At the PBEsol level, a random distribution of Rh on the Al sublattice of Al (aluminum) in Fm-3m, #225 (12.0 per 100 lattice sites) shows a typical Rh–Rh nearest-neighbor distance of 3.08 Å, a typical nearest-neighbor distance from Rh to Al of 2.63 Å and a typical Al–Al nearest-neighbor distance of 2.72 Å.